Calculated properties

## clean Cu(111), surface Cu atom (bonded to 9 Cu, and to Si of the adsorbate; level with the adsorbate-free surface's top heavy atom; Cu-Cu 2.49 to 2.60 Å, Cu-adsorbate Si 2.27 Å) beside reacted SiH3Cl (split into ClH2Si (on Cu) and H (on Cu)), adsorbed at a surface density of 1.14 × 10¹⁴ per cm²
r2SCAN on r2SCAN+rVV10 geometries results
remark: other products may be lower
Bader atomic charge q(Cu) in the electronic ground state: -0.16 e
final-state Bader charge of Cu, including the core-hole charge: 0.37 e